Simulation summary

At the rev-vdW-DF2 level, diene decoordination Ru(dmbd)(CO)<sub>3</sub>* → Ru(CO)<sub>3</sub>* + dmbd* on NH-covered Ru(10-15) (5.9 nm⁻²) (1.69 nm² cell, dmbd: 2,3-dimethylbutadiene) (remark: this method missed its lab check on clean surfaces' barriers; the layer rearranges into a higher form than its reference, and a lower one may exist; the search may have missed a lower arrangement of the layer) shows an energy of the transition state relative to the gas-phase reactant of -2.26 eV.

At the one-shot HSE06 on r²SCAN+rVV10 orbitals and geometries level, a Pca2_1 ZrO<sub>2</sub> (010) slab in vacuum (6 cation layers) (spontaneous polarization along c, 2×1 cell, bare surfaces, co-doped with 1 Al (on Zr) and 1 H (interstitial) per 54 Å², dopants in the outermost cation plane) (remark: not checked against measurements; the k-mesh can miss a band edge) shows an ionisation energy (face near the dopants) of 7.86 eV, an ionisation energy (far face) of 8.76 eV, an electron affinity (face near the dopants) of 2.60 eV, an electron affinity (far face) of 3.50 eV and a computed band gap (counting any surface states) of 5.26 eV.